First-principles data

## Pd₈CuSb₂ (#71)
r2SCAN results
Im ε_inter at ħω = 3 eV: 10
Im ε_inter at ħω = 5 eV: 5.7

## BaLaGa₄ (#71)
r2SCAN results
stiffness coefficient c44: 40.7 GPa
stiffness coefficient c55: 36.6 GPa
stiffness coefficient c66: 43.1 GPa